compound & symmetry & system & functional & remark & result \\
\hline
Cu₃TaTe₄(110) grown on AlSb(110) & - & - & r²SCAN+rVV10 & - & work of interfacial separation 0.44 J m-2 \\
monoclinic rubidium scandium uranium telluride (Rb₂Sc₂UTe₆) & C2/m & - & r²SCAN+rVV10 shifted to the HSE06 gap & - & refractive index n for 589 nm light polarised normal to (001) 2.47; n(589 nm) at 30° from the a axis 2.85; refractive index at 589 nm for light polarized at 30° to b 3.01 \\
LaTaN3 & C2/m & - & r2SCAN meta-GGA & - & shortest N–N distance 1.25 Å; d_NN(Ta–N) 2.00 Å; d_NN(La–N) 2.42 Å \\
monoclinic Mg₂AsO₄F & Cc & - & r2SCAN meta-GGA & - & hole Fröhlich parameter α_h 10.8 \\
La4Zr3O12 & P1 & Nb on Zr's site, site 1a at 0.72 0.41 0.88 & r²SCAN with HSE06 band edges & - & (+1/0) CTL above the VBM 4.17 eV; (+1/0) CTL below the CBM 1.30 eV; (0/−1) CTL above the VBM 4.66 eV; (0/−1) CTL below the CBM 0.81 eV; (−1/−2) CTL above the VBM 4.76 eV; (−1/−2) CTL below the CBM 0.71 eV \\
monoclinic RbTaO3 & C2/m & Mo on Ta's site, site 4i at 0.26 0 0.7, in the growth that favours it most & r²SCAN with HSE06 band edges & - & energy of defect formation with the Fermi level at the gap centre 0.09 eV \\
triclinic C₂₂H₃₀N₄O₆ & P1̄ & - & r²SCAN+rVV10 shifted to the HSE06 gap & - & Abbe number V_d 3.5 \\
tetragonal iron nickel gold nitride (Fe₂NiAuN) & P4/mmm & - & r²SCAN + SOC & - & magneto-crystalline anisotropy energy density K_MCA 3.47 MJ/m³; magnetocrystalline anisotropy energy 0.63 meV per magnetic atom \\
BaZrN2 & P4/nmm & interstitial H, in the growth that favours it most & r²SCAN with HSE06 band edges & - & energy of defect formation with the Fermi level at the gap centre 0.10 eV \\
monolayer Bi₂Te₂Se stacked on monolayer HfNI & - & - & r²SCAN+rVV10 with HSE06 band edges & unreliable, as it has next to no gap; this method failed a lab check: barrier for holes & VBM of HfNI relative to Bi₂Te₂Se 0.339 eV \\
MgPd2Au & P4/mmm & 197Au Mössbauer spectrum & r2SCAN meta-GGA & - & quadrupole splitting (QS) at the Au site -1.09 mm/s; EFG V_zz (Au) -10.2 ×10²¹ V/m²; electric field gradient asymmetry η at the gold nucleus 0.00 \\
tetragonal ordered Mg₀.₅Cd₀.₅Te & I4̄2d & point defect Cdᵢ, Δμ at the growth limit of lowest defect ΔH_f & r²SCAN+rVV10 with HSE06 band edges & further charges may be stable & energy of defect formation with the Fermi level at the gap centre 1.24 eV \\